Simulation summary

clean (110)-oriented NiAl surface, surface Ni atom (bonded to 6 Al and 4 Ni, and to In of the adsorbate; 0.2 Å below the adsorbate-free surface's top heavy atom; one of 2 alike) beside reacted InMe3 (split into C2H6In (on Al and Ni) and CH3 (on Al and Ni)), coverage 1.08 × 10¹⁴ cm⁻²
functional: PBEsol ΔSCF on r2SCAN+rVV10 geometries
remark: its lab check passed, but had no case like this; other products may be lower
Ni 2p3/2 core-level binding energy relative to E_F (calibrated against one experimental peak): 852.77 eV
ΔE_B(Ni 2p3/2) relative to the substrate line: -0.11 eV

clean (010) face of orthorhombic NiSi (Pnma, shortest axis b), surface Ni atom (bonded to 4 Si, and to C of the adsorbate; 0.2 Å above the adsorbate-free surface's top heavy atom) beside reacted Cr(CO)6 (split into C5CrO5 (on Ni and Si) and CO (on Ni)), coverage 0.89 × 10¹⁴ cm⁻²
functional: PBEsol ΔSCF on r2SCAN+rVV10 geometries
remark: its lab check passed, but had no case like this; the thin slab distorts; the surface is metastable, as it has a lower form; its calibration, in a metal, may not carry over; other products may be lower
Ni 2p3/2 core-level binding energy relative to E_F (calibrated against one experimental peak): 853.68 eV